Simulation summary

rev-vdW-DF2 + harmonic transition-state theory predicts that H diffusion toward the bulk at the Si/Ti-terminated (131) face of TiSi2 in the C54 phase (axes a < b < c, the most weakly bound atom of an adsorbed layer of 9.5 H atoms/nm² (7 per cell), with the others left on the surface, from its most stable site up to 2.15 Å deep to that 2.15 to 4.3 Å deep, no tunneling) (remark: not checked against measurements) has a lg(k/s⁻¹) at 200 °C of 7.7, a lg(k/s⁻¹) at 300 °C of 8.6 and a lg(k/s⁻¹) at 400 °C of 9.3. transition-state theory on r2SCAN+rVV10 gives the reaction Si-O + HBr → Si-Br + H-O of one molecule with one Si-O bond in borophosphosilicate glass with three B and two P to 14 Si (modelled as Si28B6P4O75) (at one 1.62 Å bond picked for a low transition state, with the attacked Si bonded to 4 O, and the leaving O to 1 B and 1 Si at an angle of 123° to the bond) (remark: not checked against measurements; the glass is a bond-switching model; may be several orders of magnitude too high; rough, as the saddle's unstable mode wasn't resolved; a higher saddle may lie on the way; no tunnelling or back reaction) a lg k at 25 °C (rate constant k in s⁻¹, reactant molecule already beside the bond) of -7.5 and a log₁₀ of the pseudo-first-order rate constant per bond in s⁻¹, in equilibrium with gas at 1 bar and 25 °C of -9.6.